Crystal	Space group	System	Method	Remark	Result
rhombohedral Co₂Ni₄Cu	R3̄m, rhombohedral	-	r2SCAN	the magnetic order is undecided	total magnetic moment per atom 0.93 μB per atom
cubic SrCa₃O₄	Pm3̄m, cubic	-	HSE06	-	calculated band-gap energy 5.02 eV
triclinic SrBiVO₅	P1̄, triclinic	-	PBEsol	-	total magnetic moment per atom 0.00 μB per atom
low clinoenstatite MgSiO₃	-	interstitial sodium atom	r2SCAN, against HSE06's band edges	-	donor ionization energy 1.36 eV; deepest defect transition level, from the nearer of the VBM and CBM 1.36 eV